DFT results

CrTiN2 (P4/mmm, tetragonal) / GGA-PBE / E_f: -1.10 eV atom⁻¹
Sc2ZrAs2Se2 (Pmmm, orthorhombic), biaxially strained by -1% in the (001) plane / DFT-LDA / mean density of states in a window of roughly ±0.2 eV centred on E_F: 0.373 states/eV per atom / E(ε) − E(0): 3.643 meV atom⁻¹ / mean in-plane normal stress in the tension-positive convention: -2.698 GPa
Ge2CO6 (C2, monoclinic), +3% shear deformation between [010] and [100] / WC / effective mass of electrons: 0.56 m₀
PdAg3Au2Sn2 (Pm, monoclinic) / PET-OMat-S (machine-learned potential) / volume per atom: 18.9 Å3/atom